oxygen on a monolayer of Re on Pt on Au(111) at +4% strain was studied in r2SCAN (VASP, free layers: 2, k points: 12, layers: 4), where its adsorption energy of oxygen at a coverage of 1/4 ML equals -4.49 eV, its E_ads(O) from 1/4 to 1/2 ML equals -3.66 eV, its E_ads(O) from 1/2 to 1 ML equals -2.48 eV and its ω⊥ of adsorbed O at θ = 1/4 ML equals 386 cm^-1. O/Os(0001) (ε = -3%) was studied in the mean of r2SCAN and BEEF-vdW, where its adsorption energy of oxygen at a coverage of 1/4 ML equals -2.33 eV, its E_ads(O) from 1/4 to 1/2 ML equals -1.95 eV, its E_ads(O) from 1/2 to 1 ML equals -1.10 eV, its work function change at 1/4 ML equals 0.07 eV, its ω⊥ of adsorbed O at θ = 1/4 ML equals 542 cm^-1 and its energy of interchanging the first and second layers of the O-covered surface equals 0.00 eV atom⁻¹. the B-for-Si substitution at plane 2, site 1 (4-fold coordinated by Si) in a-Co0.50Si0.50-on-Si contact sample 4 was studied in PET-MAD (a learned potential, unrelaxed), where its E_seg relative to the bulk equals 0.18 eV. Be migration along O-Si⁴⁺-O at the Si(110)/SiO2 interface (model B, around site 8, Si-O-Si angles 129° and 139°) was studied in PET-MAD (a learned potential), where its reaction energy ΔE for the diffusion step equals -0.0414 eV and its activation energy for migration equals 0.903 eV. Ga for Si in plane 2 (site 2, with 2 Ge and 2 Si as neighbours) at a contact of amorphous Ni0.50(Si,Ge)0.50 on Si0.5Ge0.5, sample 1 was studied in DFT (r2SCAN), where its dopant-induced volume change ΔV equals -0.703 Å3, its energy change remaining after removal of the dopant equals -0.0019 eV and its absolute value of the volume change that persists after the dopant is removed equals 0.53 Å3. a Σ5 twist (100) grain boundary in Mo with its roomy atom taken out was studied in PET-MAD (a learned potential), where its GB segregation energy E_seg per defect equals -0.407 eV, its grain boundary formation energy equals 2.82 J/m2 and its grain-boundary free volume equals 0.306 angstrom. Within PET-MAD (a learned potential), Pb hopping along O-Si⁴⁺-O at a Si(110)/SiO2 interface, model A (around 28: Si-O-Si 143° and 150°) at +5.0% strain is found to have a formation energy referenced to the atom in crystalline Si of 1.71 eV and a reaction energy ΔE for the diffusion step of 1.53 eV. a (10-13) grain boundary in Ru with interstitial C at site 1 was studied in LDA (SIESTA, on a learned potential's structure, single-ζ), where its specific resistance γR equals 0.3639 fΩ m².